DFT results

Si$_{4}$Sr$_{3}$ [P4$_{2}$/mnm]
functional: r2SCAN+SOC
E$_{g}$ (r2SCAN+SOC): 0.15 eV

potassium hydrogen cyanamide [P2$_{1}$2$_{1}$2$_{1}$]
functional: r2SCAN+SOC
E$_{g}$ (r2SCAN+SOC): 4.50 eV

Cl$_{9}$PbRb$_{3}$Sn$_{2}$ [P$\bar{3}$m1]
functional: r2SCAN+SOC
E$_{g}$ (r2SCAN+SOC): 0.65 eV

MgO$_{6}$TeTi [P$\bar{3}$1c]
functional: r2SCAN+SOC
E$_{g}$ (r2SCAN+SOC): 3.01 eV